Calculated properties

- (Sc, P) co-doped anatase TiO$_2$ (1 Sc_Ti + 1 P_Ti in 16 f.u.), most stable configuration found, fully relaxed cell, P1 symmetry, ideal anatase axes with a ≤ b: r2SCAN+rVV10 (remark: not checked against measurements; includes local shifts around the defects) average polar shift of Ti in the a direction 0.001 Å, site-averaged Ti polar displacement δ$_b$ 0.005 Å, c component of the average Ti polar displacement 0.007 Å